Q: What does HSE12 give for LaSc3S4 (Pm-3m) (+1.5% biaxial strain in the (001) plane)?
A: The calculated band gap E$_g$ is 0.00 eV.

Q: What does r2SCAN give for Pt5Pd3 (R-3m)?
A: The phonon-limited in-plane resistivity ρ$_{ab}$ at 300 K is 12.09 micro-ohm cm, the c-axis ρ$_e$-ph at 300 K is 12.69 micro-ohm cm, the electron-phonon coupling strength λ is 0.491 and the conduction-electron mean free path at 300 K is 5.119 nm.

Q: What does PBEsol give for Al3 As1 Ga1 Sb3 (R3m) (-3% uniaxial deformation along [1$\bar{1}$00])?
A: The strain energy is 6.502 meV/atom and the tension-positive uniaxial stress is -2.498 GPa.

Q: What does PBEsol give for Al5 Mn1 (P$\bar{6}$2m) (ε$_{biax}$ = +1.5% in the (0001) plane) (remark: without LO-TO splitting)?
A: The ω$_{max}$(Γ) is 407 cm^-1.

Q: What does PBEsol give for F1 H4 K5 (R$\bar{3}$m) (+2.4% shear, axes [0001] and [11$\bar{2}$0])?
A: The lowest q = 0 optical phonon frequency ν$_{opt}$ (minus sign if imaginary) is 49.09 cm^-1.

As measured, SnSe2 (phase not stated) has a band gap of 1.0 eV (single crystal, indirect, forbidden transitions, optical absorption).
Task: estimate the SCAN+rVV10 result for SnSe2 (R-3m).
Answer: calculated band gap E$_g$ 0.47 eV

Q: What does mBJ give for Mg$_3$BN$_3$ (magnesium boron nitride) (P4/mmm)?
A: The electron effective mass m* is 0.38 m0.

Q: What does HSE06 give for HfTi2Pt9 (P-3m1)?
A: The calculated band gap E$_g$ is 0.00 eV.

Q: What does r2SCAN+D4 give for CsCN (cesium cyanide) (Pmmn)?
A: The calculated band gap E$_g$ is 5.36 eV.

When unstrained BP (zincblende, F-43m) is measured, the band gap is 2.1 eV (300 K).
Q: What does r2SCANh give for c-boron phosphide (-2.4% uniaxial deformation along [001])?
A: The calculated band gap E$_g$ is 1.48 eV.

Task: estimate the PET-MAD-S 1.6+D3(BJ) (machine-learned potential) result for Na1 Se1 Te1 Y1 (R3m).
Answer: lowest q = 0 optical phonon frequency ν$_{opt}$ (minus sign if imaginary) 108.0 cm^-1

Task: estimate the HLE16 result for Ag1 As1 K2 (Cmcm).
Answer: average ε$_∞$ 5.076 and orientationally averaged refractive index in the long-wavelength limit 2.253

Q: What does PET-MAD-S 1.6+D3(BJ) (machine-learned potential) give for Be3HgS3Se (R3m)?
A: The lowest q = 0 optical phonon frequency ν$_{opt}$ (minus sign if imaginary) is 25.50 cm^-1.

Task: estimate the r2SCAN result for LiCuAl2Se4 (I-42m) (remark: without LO-TO splitting).
Answer: ω$_{max}$(Γ) 413 cm^-1

Task: estimate the PBEsol result for Sn3 Sr1 Zn1 (I4mm).
Answer: formation enthalpy -0.32 eV per atom

Q: What does PET-OMat-S (machine-learned potential) give for Ni$_2$Ge (dinickel germanide) (P6$_3$/mmc) (ε$_{biax}$ = +1% in the (11$\bar{2}$0) plane)?
A: The strain energy is 1.502 meV/atom and the mean biaxial stress (tension positive) is 1.960 GPa.